We ran r2SCAN+rVV10 on Pd4Sb3Te5 (space group R3) and found that its magnetic moment is 0.00 μB/atom.